Simulation summary

According to DFT-PBEsol, the point defect Ga_Si in Co3Al3Si (R-3m, rhombohedral) (substitution level 1/4) has an energy of substitution of 0.39 eV.
According to MACE-MPA-0 (machine-learned potential), Sc4PS2 (Cmcm) has a bulk modulus of 102 GPa.